Computed values

Ge, C_{Ge}–V_{Ge}, at the measured lattice, charge -1, spin 1/2, about Cs symmetry, nucleus: Ge with 1 C at 1.99 Å and 3 Ge at 2.48 to 2.51 Å, 1.99 Å from the atom with the most spin, mean of 3 alike by r2SCAN on HSE06 geometries (remark: sensitive to the k-mesh; the isotropic part lacks core polarization) → ⁷³Ge Fermi contact hyperfine interaction 9.01 MHz, anisotropic ⁷³Ge hyperfine coupling constant b (A∥ = a + 2b) -0.58 MHz